DFT results

Within r²SCAN+rVV10, W_6 cluster on the clean IrO$_{2}$(110) surface (most stable isomer not lying flat on the surface) (remark: may include a change of the surface itself; the thin slab distorts) is found to have a shortest W-W distance within the cluster of 2.46 Å, a shortest distance to a surface O atom of 1.92 Å, a net Bader charge on the cluster of 4.73 e, a net Hirshfeld spin moment on the cluster of 2.1 μB and an adhesion energy against the free cluster frozen in this shape (positive if bound) of 23.51 eV.